Simulation summary

a-SiO2 slab with 4.1 surface OH per nm², RuO4 adsorbed on a full inhibitor layer of HCOOH (bound by HCOOH + OH* → CHO2* + H2O; 4.1 per nm²), less one molecule per cell,, surface cell area 1.45 nm² by transition-state theory on rev-vdW-DF2//r²SCAN+rVV10 (remark: not checked against measurements; one patch of a glass that a learned potential made; the slab has a lower form; with estimated vibrations) -> Arrhenius activation energy of molecular desorption (250 °C) 0.38 eV, log10 of the rate constant of molecular desorption in s⁻¹ (150 °C) 10.9, log10 of the rate constant of molecular desorption in s⁻¹ (250 °C) 11.7, log10 of the rate constant of molecular desorption in s⁻¹ (350 °C) 12.3